Computed values

ωB97M(2)//PBE0-D3(BJ) run on gas-phase reaction SiH3(hmds) → SiH3 + hmds, hmds: bis(trimethylsilyl)amido (remark: not checked against measurements) finished: bond dissociation enthalpy (BDE) at 298 K = 455.3 kJ mol⁻¹
HSE06 on r2SCAN geometries run on a-InGaZnO4 (cooling rate 3 K/ps), O atom (bonded to 2 In and 1 Ga; to 3 In and 1 Ga without the defect; 2.94 Å from the defect) at an O vacancy holding one H (charge +1; as H on metal; the missing O was bonded to 1 In, 1 Ga and 2 Zn; nearest metals Zn at 1.8 Å, In at 2.2 Å, Zn at 2.3 Å, Zn at 3.0 Å and Ga at 3.1 Å) (remark: such values missed their lab check; a learned potential made the glass) finished: NQCC C_Q for ¹⁷O = 3.86 MHz
DFT (PBEsol) run on Al3Nb (space group I4/mmm), randomly placed Nb atoms on Al sites, D022 structure, 6.2 per 100 lattice sites, or 8% of the Al sites finished: typical nearest-neighbor distance d(Nb–Nb) = 2.86 Å, typical interatomic distance from niobium to the closest aluminum atom = 2.71 Å, typical nearest-neighbor distance d(Al–Al) = 2.72 Å
rev-vdW-DF2 run on S-doped Ta(110) (one substitutional dopant, site 2.2 Å below the surface) finished: vertical position of S above the clean surface's outermost atoms = -2.98 Å, S displacement from the ideal lattice site = 0.73 Å, distance from the sulfur atom to its nearest tantalum neighbor = 2.39 Å, Bader charge on S = -1.26 e, maximum displacement of the host atoms = 1.09 Å